Sc3Ti5N8 [R-3m, no. 166], +2% uniaxial strain along [1-100] by r²SCAN → theoretical band gap 0.00 eV
Sr3Ga3Ge2TaO14 [P321, no. 150], +3% biaxial strain in the (0001) plane, other dimensions held by HSE → theoretical band gap 5.07 eV
Ca3In2O6 [I4/mmm], at 6 GPa by r²SCAN-L → theoretical band gap 1.44 eV
SrCaTiO4 [Cmcm, no. 63] by DD-r²SCANH → theoretical band gap 4.07 eV
GePbMg2O4 [Pmm2, no. 25] by HLE17 → theoretical band gap 1.40 eV
Cs2Hg2Br2I3Cl [Pm, no. 6], +1.6% uniaxial strain along [001] by evGW0@r²SCAN (remark: doubtful: the cell may not be fully relaxed) → theoretical band gap 4.25 eV
Y4Sb3S [Pmm2, no. 25] by r²SCAN → theoretical band gap 0.00 eV
Zn2Si2PSb2As [C2], +4.5% biaxial strain in the (001) plane by r²SCANh → theoretical band gap 0.76 eV
Hf3IrPdIn3 [P-6, no. 174], +2% biaxial strain in the (11-20) plane, other dimensions held by BEEF-vdW → theoretical band gap 0.00 eV
Na5BiO5 [C2/m, no. 12], on the lattice of Ag5BiO5 by HSE → theoretical band gap 2.31 eV
In2SSe2 [R3m, no. 160], on the lattice of Sb2SSe2 by r²SCAN+rVV10 → theoretical band gap 0.64 eV
Sc4Cu3Pd [Cmmm] by GGA-PBEsol → theoretical band gap 0.00 eV
trigonal Se [P3121], +0.75% shear strain between [0001] and [1-100] by HSE06+D3 → theoretical band gap 2.10 eV [experimental value: unstrained Se (P3121): band gap 1.74 eV]
Zr3W2 [I4/mmm, no. 139], -1.6% uniaxial strain along [001] by HSE → theoretical band gap 0.00 eV
HfSe3 [Cmcm, no. 63] by r²SCAN+rVV10 → theoretical band gap 0.45 eV [experimental value: HfSe3 (ZrSe3 type, P21/m): optical gap 1.02 eV (diffuse reflectance spectroscopy)]
Cs2PbTe2 [Ibam, no. 72], -2.4% biaxial strain in the (001) plane by evGW@r²SCAN → theoretical band gap 2.81 eV